DFT results

According to HSE06, V(CO3)2 (vanadium(IV) carbonate) (P21/c, monoclinic) has a computed band gap Eg of 2.6 eV.